LDA gives monoclinic (P21/c) ZrO2 with Y on 6.25% of the cation sites and compensating vacancies on 1.56% of the O sites (clamped to the polar phase's (111) plane at +1% biaxial strain, in its own lowest orientation, one quasi-random Zr30Y2O63 cell) (remark: not checked against measurements) an energy above the polar Pca2_1 film of 34.4 meV per formula unit.
ωB97M-V/C-PCM//B3LYP-D4 predicts that the aqueous etch step in which H2O, aided by ethylenediamine (en), breaks the Si-O bond of the SiO2 model cluster Si(OSiH3)2(OH)-OSiH3 (3 added explicit waters, c(etchant) = 1 mol/L, along the associative path) (remark: this method missed its lab check; in ωB97M-V/SMD it lies below a neighboring minimum, so is no barrier from that side) has a ΔG‡(TS2, H transfer) measured from the separated reactants at 25 °C of 34.0 kJ/mol.
r2SCAN ΔSCF predicts that a Ga atom (with a share of the trapped electrons; neighbours O at 1.87, 1.88 and 1.93 Å; nearest metal In at 2.56 Å; 4.06 Å from the defect) at interstitial H (charge -1; as a hydroxyl; nearest metals Zn at 2.3 Å, Ga at 2.4 Å, Zn at 2.9 Å, In at 2.9 Å and Ga at 3.0 Å) in amorphous In-Ga-Zn oxide (In:Ga:Zn = 1:2:1) (remark: not checked against measurements; a learned potential made the glass; metals trap two of the electrons, and in HSE06 such forms are almost never as stable as charge +1; includes a lasting rearrangement of the glass; without the cell's charged background, about 0.2 eV higher per unit of positive charge) has a Ga 2p XPS binding energy shift vs. the mean over Ga atoms in the defect-free film of -0.48 eV.
transition-state theory on optB88-vdW//r2SCAN+rVV10 predicts that the reaction OH* + imidazole → N2C3H3* + H2O on model SiOCH: methylated a-SiO2, 2.8 Si-CH3 nm⁻², 1.4 OH nm⁻² (surface cell area 1.45 nm², p = 10 Pa) (remark: r2SCAN+rVV10 missed its lab check on sticking probabilities; one patch of a glass that a learned potential made; the slab may have a lower form) has a log10(net TOF / s⁻¹) at 150 °C, without competing reactions of -15.4, a log10(net TOF / s⁻¹) at 250 °C, without competing reactions of -12.2, a log10(net TOF / s⁻¹) at 350 °C, without competing reactions of -10.3 and a log10(net TOF / s⁻¹) at 450 °C, without competing reactions of -8.9.
rev-vdW-DF2 predicts that substitutional V on the W site in freestanding monolayer 2H-WSe2 (remark: such values missed their lab check) has a (0/-) acceptor level above the valence band of 0.46 eV, a (0/-) acceptor level below the conduction band of 1.14 eV and an absolute (0/-1) transition level (vacuum level = 0) of -4.85 eV.
r²SCAN gives an Au atom inserted into amorphous Ta36Si14N50 (relaxation started from the biggest holes in the network, averaged over sites) (remark: this method missed its lab check; a learned potential made the glass; the glass settled further at some sites; other atoms move most in some hops; single hops understate the barrier to diffusion) a lowest barrier for a single hop of 1.37 eV and a solution energy at the saddle point of the lowest-barrier hop, relative to bulk Au of 2.77 eV.
B2GP-PLYP-D3(BJ)//ωB97X-D3(BJ) predicts that the gas-phase dissociation InFBr2 → InBr2 + F (remark: not checked against measurements) has a dissociation energy at 0 K of 4.38 eV.
r²SCAN gives Gd-doped layered hexagonal GaN (8.33% of cation sites, layers held flat) (Ga44Gd4N48 SQS supercell, one configuration, coherent with wurtzite (0001) at -2% biaxial strain) (remark: not checked against measurements) a ΔE relative to the wurtzite film of 570.5 meV per formula unit.